DFT results

With PBEsol+DMFT, we obtain for TaFeNi2 (P4/mmm) a maximum PM-phase persistent d-shell moment of 0.590 μB, a maximum equal-time d-shell moment of 1.791 μB and a m*/m_band of 1.621.
With PBEsol, we obtain for AuAg (R-3m) a volume of 16.8 Å³/atom.
Calculations on ScNbCN (P-6m2) ((2,2) superlattice) with r2SCAN yield a volume of 11.3 Å³/atom.
Calculations on EuLiTeF (P4/nmm) with HSE06 yield a largest local spin magnetic moment μ_spin of 6.725 μB.
With PET-MAD-S 1.6+D3(BJ) (machine-learned potential), we obtain for RbAlAsH (R3m) a B_0 of 37 GPa.
With vdW-DF-cx, we obtain for Nb2V2PdIn (Cmmm) ((1,1) superlattice) (remark: doubtful: it includes the strain energy of another functional's geometry) a formation energy of -0.09 eV atom⁻¹.
With MACE-MPA-0 (machine-learned potential), we obtain for ZrTaCo (Fmmm) a volume of 16.8 Å³/atom.
Calculations on YNi2Ge2 (P4/nmm) with MACE-MPA-0 (machine-learned potential) yield a formation energy of -0.70 eV atom⁻¹.
Calculations on In2SeSH2 (P1) ((1,1) superlattice) with LDA (remark: doubtful: it relaxed to a cell whose proportions differ from the given one's by over 8%) yield a directionally averaged hole effective mass (harmonic mean) of 1.019 m0.
With PBE0@PBE, we obtain for SnPbBiSbO4Cl2 (Amm2) ((1,1) superlattice) a computed E_gap of 3.63 eV.
Calculations on a sheet of PbAt2 (2L, θ = 0°, At aligned over a deeper At atom) with rev-vdW-DF2 yield a computed smallest valence-to-conduction band gap at the same k-point of 1.976 eV.
Calculations on a sheet of Te2As2S (two layers, parallel, Te over Te) with r²SCAN+D3(BJ) yield an ionization potential (IP) of 4.88 eV.
With PBEsol+DMFT, we obtain for CoVSe3 (P21/m) a maximum PM-phase persistent d-shell moment of 0.724 μB, a maximum equal-time d-shell moment of 1.998 μB and a m*/m_band of 1.604.
Calculations on TiWCoCu (Pm) with PBEsol (remark: doubtful) yield a net magnetic moment μ of 0.03 μB/atom.
Calculations on Cu2SnSTe2 (Imm2) with HSE06 yield a volume of 25.8 Å³/atom.
With PET-MAD-S 1.6 (machine-learned potential), we obtain for AgAuIn4 (P4/mbm) (2 + 2 superlattice) a Voigt–Reuss–Hill shear modulus of 10.93 GPa, a modulus of elasticity (Hill average) of 30.79 GPa, a polycrystalline Poisson's ratio ν (Hill average) of 0.409, an aggregate compressional wave velocity V_P of 2.740 km s⁻¹, a polycrystalline shear wave velocity of 1.077 km s⁻¹ and a θ_D from the mean sound velocity of 128.8 K.
Calculations on Na2Sr2ZnHgBi2 (P-4m2) ((1,1) superlattice) with WC yield a volume of 29.1 Å³/atom.
Calculations on MnVFeSi (F-43m) ((1,1) superlattice) with LDA (remark: not the ground state) yield a volume of 11.1 Å³/atom.
With TPSS, we obtain for CdHgOTe (I212121) ((1,1) superlattice) a computed E_gap of 0.00 eV.
With HSE06+D3(BJ), we obtain for HfZrTi2Te8 (P21/m) (2 + 2 superlattice) a computed E_gap of 0.00 eV.
With N12, we obtain for MgY3C (Pm-3m) (remark: doubtful: it includes the strain energy of another functional's geometry) a formation energy of -0.15 eV atom⁻¹.
With r2SCAN, we obtain for V2Ru2CoNiPt2 (Pmmm) ((1,1) superlattice) an average bond length from Co to its 12 closest atoms of 2.629 Å.
With r2SCAN, we obtain for Zn2In2As2SeS (Pm) ((1,1) superlattice) a formation energy of -0.57 eV atom⁻¹.
Calculations on BaNi3 (R-3m) with PBEsol yield a lattice parameter along the a axis of 4.063 Å, a unit cell dimension c of 15.66 Å, a ρ_calc of 6.975 g cm⁻³, a ⟨d_NN⟩ of 2.478 Å and an average bond length from Ba to its 2 closest atoms of 2.841 Å.
With PBEsol, we obtain for Co2TeSeS2 (Pm) (1 + 1 superlattice) a volume of 16.1 Å³/atom.
Calculations on PbSeS (P21212) ((2,2) superlattice) with r2SCAN yield a lowest photon energy hν with α ≥ 10 μm⁻¹ of 1.364 eV, a reflectance at 589 nm of 29.52 %, a n(589 nm) of 3.208, an extinction coefficient k at 589 nm of 0.708, a n(193 nm) of 1.446 and an extinction coefficient k at 193 nm of 1.822.
Calculations on LuTaN2 (P63/mmc) with MACE-MPA-0 (machine-learned potential) yield a formation energy of -1.64 eV atom⁻¹.
With r²SCAN+rVV10, we obtain for LaWN2 (P4/mmm) a computed E_gap of 0.00 eV.
With HSE06, we obtain for VCoNiSi3 (R3m) a lattice parameter along the a axis of 3.774 Å, a unit cell dimension c of 18.69 Å, a ρ_calc of 5.463 g cm⁻³, a ⟨d_NN⟩ of 2.299 Å and an average bond length from Co to its 8 closest atoms of 2.303 Å.
With SevenNet-0+D3(BJ) (machine-learned potential), we obtain for Cs2LaReN4 (I-4) a volume of 22.3 Å³/atom.
Calculations on Li2TiCrSe4 (P2/m) with r2SCAN yield a density of states N(E) averaged over approximately E_F ± 0.4 eV of 0.321 states/eV per atom, a DOS spin polarization near E_F of 96.21 % and a largest local spin magnetic moment μ_spin of 3.296 μB.
Calculations on Ag (Im-3m) with sX-LDA yield a density of states N(E) averaged over approximately E_F ± 0.4 eV of 0.234 states/eV per atom.